When the reaction O-H* + RuO4 → O-RuO3(OH)* at a full inhibitor layer of butyltrihydroxysilane (bound by Si(nBu)(OH)3 + H* → SiC4H11O2* + H2O; 2.8 per nm²) on amorphous SiO2 surface with an OH density of 4.1 nm⁻² (10 Pa gas pressure, 1.45 nm² cell) is calculated with transition-state theory on rev-vdW-DF2//r2SCAN+rVV10 (remark: not checked against measurements; one patch of a glass that a learned potential made; the slab has a lower form; with estimated vibrations), the log10 of the surface reaction rate constant relative to the adsorbed state, k in s⁻¹, T = 250 °C is -2.0.
When the reaction N-H* + Ru(tmm)(CO)3 → N-Ru(CO)3(tmm·H)* (Ru(tmm)(CO)3 = tricarbonyl(trimethylenemethane)ruthenium) at a full inhibitor layer of methanesulfonic acid (bound by MeSO3H + NH2* → CH3SO3* + NH3; 3.4 per nm²) on amorphous Si3N4 with 4.3 NH2 and 4.3 NH per nm² (1.16 nm² cell, gas at 10 Pa) is calculated with transition-state theory on HSE06-D3(BJ)//r2SCAN+rVV10 (remark: not checked against measurements; a higher saddle may lie on the way; from a constrained structure, not a true saddle; its edge-sharing tetrahedra may be unusually reactive; one patch of a glass that a learned potential made; the slab has a lower form; the true top may be higher; with estimated vibrations), the log10 of the surface reaction rate constant relative to the adsorbed state, k in s⁻¹, T = 250 °C is -15.9.
We ran transition-state theory on ωB97M-V//r2SCAN+rVV10 on the reaction O-H* + Si3H8 → O-SiH2(SiH3)* + SiH4 on amorphous Al2O3 surface with an OH density of 7.2 nm⁻² (10 Pa gas pressure, 1.11 nm² cell) (remark: r2SCAN+rVV10 missed its lab check on sticking probabilities; a higher saddle may lie on the way; includes a surface proton's move; one patch of a glass that a learned potential made; other bonds change too; the slab has a lower form; with estimated vibrations) and found that its log10 of the surface reaction rate constant relative to the adsorbed state, k in s⁻¹, T = 250 °C is 1.1.
We ran transition-state theory on HSE06-D3(BJ)//r2SCAN+rVV10 on the reaction [CHO2]* + HfCl4 → Cl* + [CHO2]HfCl3* at a full inhibitor layer of HCOOH (bound by HCOOH + OH* → CHO2* + H2O; 6.7 per nm²), less one molecule per cell, on amorphous HfO2 with 6.7 OH per nm² (1.19 nm² cell, gas at 10 Pa) (remark: not checked against measurements; from a constrained structure, not a true saddle; one patch of a glass that a learned potential made; with estimated vibrations) and found that its log10 of the surface reaction rate constant relative to the adsorbed state, k in s⁻¹, T = 250 °C is 9.2.